| crystal | space group | case | functional | result |
|---|---|---|---|---|
| KSc2Os | P4/nmm | - | r²SCAN | shear modulus G 11 GPa; tensile modulus 28 GPa |
| ThAl4 | P6/mmm, No. 191 | - | r²SCAN | cell volume per atom 23 Å3/atom |
| Li12Zr26N39 | P-3, No. 147 | - | r²SCAN | compression modulus 136 GPa |
| Ti4Al2Bi | P4/nmm, No. 129 | - | r²SCAN | formation enthalpy -0.3 eV/atom |
| BaCuScSe3 | Cmcm | - | r²SCAN | net magnetic moment μ 0.0 Bohr magnetons per atom |
| CsAgI2 | P4/nmm, No. 129 | - | r²SCAN+rVV10 | calculated density 4.96 g cm⁻³; atomization energy per atom 2.74 eV/atom |
| La23GdCu7AuO48 | Cm | - | r²SCAN+U | compression modulus 127 GPa |
| ordered Sr0.25Ca0.75CuN | Imm2, No. 44 | - | r²SCAN | cell volume per atom 17 Å3/atom |
| BaCa2Ru2O7 | Cmc21 | - | r²SCAN+rVV10 | formation enthalpy -2.3 eV/atom |
| K3InO3 | C2/m, No. 12 | - | r²SCAN | shear modulus G 15 GPa; tensile modulus 40 GPa |
| Ba8MgMn3O12(011) surface | Pm, No. 6 | - | r²SCAN | adsorption energy of intact H2 (r²SCAN) -0.15 eV |
| KAgSc2O4(0001) surface | P-3m1, No. 164 | - | r²SCAN+rVV10 | specific surface energy 1.0 J/m2 |
| LaRuSi2 | Cmcm | compare: structure | RPBE | volume V from the Hammer–Hansen–Nørskov functional (RPBE) 19.63 Å3/atom; ΔE_f (RPBE) -0.798 eV/atom |
| Pd2Cu9Zn5Sb2 | P4mm | - | r²SCAN | net magnetic moment μ 0.0 Bohr magnetons per atom |
| Ti2CN | R-3m | - | PBEsol | cell volume per atom 10 Å3/atom |
| VF5 | I4, No. 79 | - | r²SCAN+rVV10 | net magnetic moment μ 0.0 Bohr magnetons per atom |
| Ba5As3 | P63/mcm, No. 193 | - | r²SCAN+rVV10 | formation enthalpy -1.3 eV/atom |
| Sr2CaF6 | Immm | - | r²SCAN+rVV10 | compression modulus 82 GPa |
| Ba3Cu3AuSi2 | P-62m, No. 189 | - | r²SCAN | net magnetic moment μ 0.0 Bohr magnetons per atom |
| Zr5N6 | C2/m, No. 12 | - | r²SCAN | cell volume per atom 13 Å3/atom |
| La5ON4(001) surface | I4/m, No. 87 | - | r²SCAN+rVV10 | specific surface energy 0.9 J/m2 |
| Mn3Co20B6 | Fm-3m | - | r²SCAN | formation enthalpy -0.1 eV/atom |
| Be8BCl3F16 | Imm2 | (011) surface | r²SCAN | specific surface energy 0.5 J/m2 |
| CuAl3O6 | R3, No. 146 | - | HSE06 | calculated min. direct gap 2.77 eV |